Calculated properties

r2SCAN+rVV10 predicts that Al3Ga2Li2Ru4 [I4/mmm] has a net magnetization of 0.00 μB per atom.